Computed values

According to transition-state theory on rev-vdW-DF2//r2SCAN+rVV10, Mo(CO)6 adsorbed on a full inhibitor layer of (dimethylamino)trimethylsilane (bound by SiMe3(NMe2) → SiC5H14N* + ½ H2; 2.0 per nm²), less one molecule per cell, on bare W(110) (1.48 nm² cell) (remark: not checked against measurements; with estimated vibrations) has a log10 of the molecular desorption rate constant in s⁻¹ at 150 °C of 12.6.
At the optB88-vdW//r2SCAN+rVV10 level, the reaction iPrOH → OiPr* + H* (by O-H scission, opening one of the surface's Si-O bonds; iPrOH = isopropanol) on methylated a-SiO2 (SiOCH model) with 2.8 Si-CH3 and 1.4 OH per nm² (1.45 nm² cell) (remark: r2SCAN+rVV10 missed its lab check on barriers; one patch of a glass that a learned potential made; the slab may have a lower form) shows an energy barrier with respect to the adsorbed state of 1.48 eV and a TS energy relative to separated reactants of 0.52 eV.
According to transition-state theory on ωB97M-V//r2SCAN+rVV10, the reaction N-MoCl4* + NH3 → N-MoCl3(NH2)* + HCl (co-reactant's ligand exchange; following N-H* + MoCl5 → N-MoCl4* + HCl; the grafted Mo is bonded to one N of the surface; one surface proton has also moved) on beta-Si3N4 (0001) surface, 6.0 NH2/nm² + 6.0 NH/nm² (1.50 nm² cell) (remark: r2SCAN+rVV10 missed its lab check on barriers; the products lie above the transition state) has a decadic logarithm of the rate per available site in 1/s, from the gas phase over the barrier, at 1 Torr and 200 °C of -1.5, a decadic logarithm of the rate per available site in 1/s, from the gas phase over the barrier, at 1 Torr and 300 °C of -0.6, a decadic logarithm of the rate per available site in 1/s, from the gas phase over the barrier, at 1 Torr and 400 °C of 0.0, a log10(k/s⁻¹) from the adsorbed state at 100 °C of -3.4, a log10(k/s⁻¹) from the adsorbed state at 200 °C of 0.1 and a log10(k/s⁻¹) from the adsorbed state at 300 °C of 2.5.
According to scalar-relativistic r2SCAN, the In–Pt pair (neutral atoms, isolated) (lowest electronic state found) has an energy of the next electron configuration found above the lowest at 1.3 Å separation of 0.60 eV, an energy of the next electron configuration found above the lowest at 1.4 Å separation of 0.58 eV and an energy of the next electron configuration found above the lowest at 2.2 Å separation of 0.58 eV.
At the r2SCAN with spin–orbit coupling level, θ-CuGa2 (P4/mmm, No. 123) (remark: not checked against measurements) shows a combined area of the spin-up and spin-down Fermi surfaces of 30.5 Å⁻², a Fermi velocity averaged over the Fermi surface of 12.7 ×10⁵ m/s and a density of states at the Fermi level of 0.235 states/(eV atom).
At the r²SCAN level, orthorhombic Zr-Ga compound Zr3Ga5 (Cmcm, No. 63) (r2SCAN structure, axes b < a < c) shows an areal ballistic conductance for transport normal to the (001) plane of 0.350 ×10¹⁵ S/m², an areal ballistic conductance for transport normal to the (100) plane of 0.313 ×10¹⁵ S/m², an areal ballistic conductance for transport normal to the (010) plane of 0.311 ×10¹⁵ S/m², an areal ballistic conductance for transport normal to the (110) plane of 0.312 ×10¹⁵ S/m², an areal ballistic conductance for transport normal to the (101) plane of 0.334 ×10¹⁵ S/m² and an areal ballistic conductance for transport normal to the (011) plane of 0.333 ×10¹⁵ S/m².
At the scalar-relativistic ωB97M-V level, the Ti–Bi pair (neutral atoms, isolated) (lowest electronic state found, classical scattering by the repulsive part of the potential, by centre-of-mass energy) (remark: not checked against measurements) shows a momentum-transfer cross section at 100 eV of 5.08 Å², a momentum-transfer cross section at 300 eV of 3.10 Å², a momentum-transfer cross section at 1000 eV of 1.66 Å² and a momentum-transfer cross section at 3000 eV of 0.877 Å².
At the optB88-vdW//rev-vdW-DF2 level, the bond scission of adsorbed Rh(C2H5)Cl2 that gives Rh(C2H4)Cl2* and H* on rhodium (111) (remark: the same calculation in rev-vdW-DF2 missed its lab check) shows a transition-state energy relative to the adsorbed reactant of 0.64 eV.